First-principles data

optB86b-vdW run on FeTaTe₂ in P3m1, trigonal, nanosheet, N = 2 layers finished: DOS within ~0.2 eV of EF = 0.524 states/eV per atom, spin polarisation near the Fermi level = -49.75 %, highest spin moment of any atom = 0.895 μ_B
HSE06 run on Mo₃WNb in I4mm, tetragonal finished: DOS within ~0.2 eV of EF = 0.308 states/eV per atom
vdW-DF2 run on AuAl in P63/mcm, (0001) surface, 4.8 Å film (remark: doubtful) finished: DOS within ~0.2 eV of EF = 0.385 states/eV per atom
optPBE-vdW run on SnAu₅ in R32, rhombohedral finished: DOS within ~0.2 eV of EF = 0.274 states/eV per atom
WC run on InCu₃ in P6₃/mmc, hexagonal, (0001) surface plane, film thickness 10.7 Å finished: DOS within ~0.2 eV of EF = 0.359 states/eV per atom
HSE06 run on ZnAgPtSc in F4̄3m, cubic, (110) surface plane, film thickness 11.3 Å finished: DOS within ~0.2 eV of EF = 0.340 states/eV per atom
HSE06 run on Ga₄Pt₂RhBa in R3̄m, rhombohedral, (101̄0) surface plane, film thickness 3.7 Å (remark: doubtful) finished: DOS within ~0.2 eV of EF = 0.450 states/eV per atom
HSE06 run on V4AuAlC2 in P-6m2, (11-20) surface, 7.2 Å film finished: DOS within ~0.2 eV of EF = 0.463 states/eV per atom
HSE06 run on InNi₂Mg in P6₃/mmc, hexagonal finished: DOS within ~0.2 eV of EF = 0.388 states/eV per atom
r2SCAN run on NiRu₃Y₄ in I4/mmm, tetragonal, (100) surface plane, film thickness 7.1 Å (remark: doubtful) finished: DOS within ~0.2 eV of EF = 0.996 states/eV per atom
r2SCAN+SOC run on ordered YTe₀.₅S₀.₅ in P6₃/mmc, hexagonal, (112̄0) surface plane, film thickness 4.0 Å finished: DOS within ~0.2 eV of EF = 0.749 states/eV per atom
HISS run on CoBaSi₂, (100)-oriented film, slab thickness of about 10 Å, surface indexed in the ordered cell finished: DOS within ~0.2 eV of EF = 0.368 states/eV per atom
BEEF-vdW run on CuP₄, (010)-oriented film, with a thickness of about 7 Å finished: DOS within ~0.2 eV of EF = 0.338 states/eV per atom
r2SCAN run on Hf2PdCu2 in P4/mbm, (100) surface, 13.6 Å film finished: DOS within ~0.2 eV of EF = 0.782 states/eV per atom
HISS run on AlCu₂Co₂ in I4/mmm, tetragonal (remark: doubtful: the run may have ended in a false, metastable or unconverged electronic or spin state) finished: DOS within ~0.2 eV of EF = 0.229 states/eV per atom, spin polarisation near the Fermi level = -4.31 %, highest spin moment of any atom = 1.779 μ_B
HSE12s run on Sn₂NiMg in Cmmm, orthorhombic finished: DOS within ~0.2 eV of EF = 0.285 states/eV per atom, average band velocity magnitude at EF = 8.439 10⁵ m/s
r2SCAN run on L12 Pd₃Fe, (311) surface plane, film thickness 6.9 Å finished: DOS within ~0.2 eV of EF = 0.597 states/eV per atom, spin polarisation near the Fermi level = -47.18 %, highest spin moment of any atom = 3.604 μ_B
TM run on Bi₂Sn₄P in R3̄m, rhombohedral, (101̄1) surface plane, film thickness 3.7 Å finished: DOS within ~0.2 eV of EF = 0.483 states/eV per atom
PBEsol run on Ag₅Au₆Ge in Immm, orthorhombic, (001) surface plane, film thickness 12.2 Å (remark: doubtful: the k-mesh, or the interpolation on it, may be too coarse) finished: DOS within ~0.2 eV of EF = 0.250 states/eV per atom
r2SCAN+SOC run on AlMo in Fd3̄m, cubic, (001) surface plane, film thickness 9.3 Å (remark: doubtful) finished: DOS within ~0.2 eV of EF = 0.450 states/eV per atom
r2SCAN+D3(BJ) run on AlTa₄Ge in I422, tetragonal, (100) surface plane, film thickness 6.2 Å finished: DOS within ~0.2 eV of EF = 1.049 states/eV per atom
BEEF-vdW run on Zn₆CuZr₂ in P3̄m1, trigonal, (0001) surface plane, film thickness 11.0 Å finished: DOS within ~0.2 eV of EF = 0.876 states/eV per atom
r2SCAN run on Hf2TiVN4 in R-3m, (11-20) surface, 6.2 Å film finished: DOS within ~0.2 eV of EF = 0.598 states/eV per atom
r2SCAN run on Sn₄AgMg₅ in P4/mmm, tetragonal, (110) surface plane, film thickness 7.0 Å (remark: doubtful) finished: DOS within ~0.2 eV of EF = 0.451 states/eV per atom